Calculated properties

With PBEsol ΔSCF on r2SCAN+rVV10 geometries, we obtain for a surface Al atom (bonded to 2 O and F, and to C of the adsorbate; 0.9 Å below the adsorbate-free surface's top heavy atom) beside reacted AlMe3 (split into C2H6Al (on F) and CH3 (on Al)) on F-terminated amorphous Al2O3 (7.2 F nm⁻²) (at a coverage of 0.90/nm²) (remark: its lab check passed, but had no case like this; one small patch, and a learned potential made the glass; the surface is metastable, as it has a lower form; its calibration, in a metal, may not carry over; other products may be lower) an Al 2p3/2 BE (vs. E_vac of the adsorbate-free surface, one-point calibration to experiment) of 80.51 eV.